Crystal	System	Functional	Remark	Result
extra Zn atom in organosilicate glass (SiCOH) with one methyl group to each Si	charge state +1, E_F at midgap, averaged over the lowest-energy site of each cell	r2SCAN+rVV10 on r2SCAN geometries	not checked against measurements; the glass is a bond-switching model	incorporation energy with respect to bulk Zn 2.51 eV; solution energy relative to an isolated Zn atom 0.82 eV
rutile TiO2 with 1 Dy for Ti and 1 Ta for Ti in 8 formula units	lowest arrangement found, stress-free, space group Cm, the ideal rutile cell's axes a ≤ b, single domain at 0 K and fixed strain	r2SCAN+rVV10 with PBEsol's Born charges and ε∞	this method missed its lab check; a very soft mode makes the permittivity uncertain along one axis; the cell is polar, so this may be a frozen ferroelectric's response; undoped rutile TiO2 comes out much too soft	minimum principal static relative permittivity 97.5; intermediate principal value of the static permittivity tensor 111; max. principal static k-value 350